DFT results

Task: estimate the PBE result for tetragonal Sr2ZrTiO6 (space group P4/mmm) (1/1 SL) (remark: doubtful).
Answer: electron effective mass m* 0.67 m0

Q: What does r2SCAN give for WS2 (space group P63/mmc)?
A: The electron effective mass m* is 0.50 m0.

Task: estimate the PBE result for trigonal K2PtC2 (space group P-3m1).
Answer: electron effective mass m* 0.27 m0

Task: estimate the PBEsol result for trigonal MgCdZn2S4 (space group P3m1) (1/1 SL).
Answer: electron effective mass m* 0.17 m0

Task: estimate the PBEsol result for hexagonal SnSiC2 (space group P63mc).
Answer: electron effective mass m* 0.31 m0

Q: What does LDA give for orthorhombic KTlPb2I6 (space group Amm2) (1/1 SL)?
A: The electron effective mass m* is 0.33 m0.

Q: What does r2SCAN give for orthorhombic InAl3As2P2 (space group Amm2) (1/1 SL)?
A: The electron effective mass m* is 0.31 m0.

Task: estimate the MS2 result for tetragonal BInP2 (space group P-4m2).
Answer: electron effective mass m* 0.34 m0

Q: What does PBEsol give for chalcopyrite ZnGeP2?
A: The electron effective mass m* is 0.35 m0.

Q: What does PBEsol give for tetragonal SrMgF4 (space group P4/mmm)?
A: The electron effective mass m* is 0.52 m0.

Q: What does PBEsol give for ceria (CeO2) (space group Fm-3m) (remark: doubtful)?
A: The electron effective mass m* is 3.31 m0.

Q: What does PBE+rVV10L give for WMoSe2Te2 (space group P3m1)?
A: The electron effective mass m* is 0.51 m0.